Computed values

formula & system & method & remark & segregation energy from interstitial solution in bulk titanium to the energetically most favourable site (negative if bound) [eV] \\
\hline
O impurity at the (10$\bar{1}$2) symmetric tilt boundary with [1$\bar{2}$10] tilt axis in hexagonal close-packed Ti & 0.81 nm² per solute atom & PBEsol & the same calculation in r2SCAN missed its lab check & -0.08 \\